W₆Mo₃Cr₃C₇N₅ (space group P1) (under biaxial strain of +1% in the (001) plane) was studied in HSE06 hybrid DFT, where its computed Eg equals 0.0 eV.
Within GGA-PBEsol, MnTiVO₄ (space group Cm) (under biaxial strain of -0.8% in the (010) plane) is found to have a maximum distance from O to its first-shell neighbors of 2.123 angstrom and a strain perpendicular to the (010) plane of 0.659 %.
Within OFR2, RhFeBi₂O₈ (space group Cmmm) is found to have a magnetic moment per atom of 0.4 μB per atom.
Within PET-OMAD-S (machine-learned potential), Ti₃TaC₂N₂ (space group R3̄m) (under biaxial strain of +0.75% in the (101̄0) plane) is found to have a volume per atom of 10 A^3/atom.
Within GGA-PBEsol, Zn₄O₃Te (space group I4̄2m) is found to have a D_calc of 6.143 g cm⁻³, a mean NN distance of 2.076 angstrom, an a of 5.055 angstrom, a unit-cell parameter c of 9.247 angstrom and a mean distance between the tellurium site and the 4 closest atoms of 2.522 angstrom.
Within HLE17, NaAgTlPO₄ (space group I4̄) (fixed KNaTlPO₄ cell) is found to have a hole effective mass (harmonic mean over directions) of 2.719 m0.
Sr₂LiAuIn₄ (space group Amm2) was studied in HISS, where its computed Eg equals 0.0 eV.
Within PET-OMAD-S (machine-learned potential), high-temperature BaSiO₃ (under biaxial strain of -1.2% in the (001) plane) is found to have a volume per atom of 16 A^3/atom.
LaZrPd₆ (space group P4/mmm) ([100] axis strained by +1.5%, remaining dimensions unchanged) was studied in MACE-MPA-0 (machine-learned potential), where its energy difference ΔE with respect to the unstrained lattice equals 2.804 meV atom⁻¹ and its tension-positive uniaxial stress equals 3.338 GPa.
Within TM, MgCo₄In₃ (space group P4/mmm) is found to have a computed Eg of 0.0 eV.
Within MACE-MPA-0 (machine-learned potential), HfScAl (space group P6₃/mmc) (remark: without LO-TO splitting) is found to have a highest phonon wavenumber at q = 0 (without LO–TO splitting) of 283 cm^-1.
Ta5NbS8 (space group Pm) (at 4.5 GPa) was studied in r2SCAN meta-GGA, where its average DOS within approximately ±0.4 eV of the Fermi level equals 0.363 states/eV per atom.
ZrSeTe (space group I2₁2₁2₁) (-0.5% axial strain in the [010] direction) was studied in GGA-PBEsol, where its threshold energy for strong absorption (10 per micrometer) equals 1.555 eV, its spectral reflectance at 589 nm equals 37.92 %, its real part of the complex refractive index at 589 nm equals 3.747, its extinction coefficient at 589 nm equals 1.268, its real part of the complex refractive index at 193 nm equals 1.482 and its extinction coefficient at 193 nm equals 1.251.
Pb₂SnTi₃O₉ (space group P4/mmm) was studied in DFT-LDA (remark: doubtful: it includes the strain energy of another functional's geometry), where its enthalpy of formation equals -2.7 eV/atom.
TiNiCo₂ (space group P4/mmm) was studied in SCAN (remark: doubtful: it relaxed to a cell whose proportions differ from the given one's by over 8%), where its average DOS within approximately ±0.2 eV of the Fermi level equals 0.371 states/eV per atom, its average Fermi velocity equals 3.913 10⁵ m/s, its spin polarisation near the Fermi level equals -84.89 % and its highest spin magnetic moment among all atomic sites equals 1.387 Bohr magnetons.
Nb4Mo (space group R-3m) was studied in PET-OMat-S (machine-learned potential), where its lowest optical phonon frequency at Γ (imaginary shown as negative) equals 156.1 cm^-1.
Hf₃AlN₂ (space group Immm) was studied in SOGGA, where its volume per atom equals 14 A^3/atom.
K4Cu2AsSb (space group Amm2) (-3% uniaxial strain along [100]) was studied in DFT-LDA, where its hole effective mass (harmonic mean over directions) equals 1.442 m0.
TaCo₂ (space group Fd3̄m) (ferromagnetic (001) sheets with alternating magnetization) was studied in OFR2, where its magnetic moment per atom equals 0.0 μB per atom.
Within r2SCAN meta-GGA, Co₂P₂O₇ (space group P2₁/c) (remark: doubtful) is found to have an average electron effective mass of 8.73 m0.
Ag₁₂In₃Bi (space group Im3̄m) (-2.4% axial strain in the [001] direction) was studied in GGA-PBEsol, where its volume per atom equals 18 A^3/atom.
Within GGA-PBEsol, Sc₄Co₃ (space group R3̄m) is found to have an elastic tensor component C33 of 132.2 GPa, an elastic tensor component C44 of 59.17 GPa, a VRH Poisson's ratio of 0.328, a longitudinal sound speed in the polycrystalline material of 5.503 km s⁻¹, an aggregate shear-wave velocity VS of 2.786 km s⁻¹ and a θD from elastic constants of 366.6 K.
TaRh₂Al₅ (space group Cm) was studied in r2SCAN meta-GGA, where its mean distance between the tantalum site and the 14 closest atoms equals 2.906 angstrom.
ordered GaSbSe₁.₅Te₁.₅ (space group Imm2) was studied in GGA-PBEsol, where its volume per atom equals 25 A^3/atom.